TaNiIrAl [F-43m] by r2SCAN => volume 14.3 Å^3/atom
Cs3Be2Br8 [R-3m] by r2SCAN+rVV10 => volume 33.8 Å^3/atom